Calculations on an O atom (bonded to 2 In and 2 Zn at 2.02 to 2.27 Å) in amorphous InGaZnO4 (a-InGaZnO4) (defect-free, quenched sample 5) with r²SCAN (remark: such values missed their lab check; a learned potential made the glass) yield a ¹⁷O quadrupole coupling C_Q (eQV_zz/h) of 2.57 MHz and an asymmetry parameter of the nuclear quadrupole interaction of 0.37.